Computed values

* Pd2Pt4Ge3 in Amm2: DFT (PBE) (remark: doubtful: the cell and its end members may not have kept one structure) mixing enthalpy with respect to P-62m Pt₂Ge and P-62m Pd₂Ge -31.20 meV/atom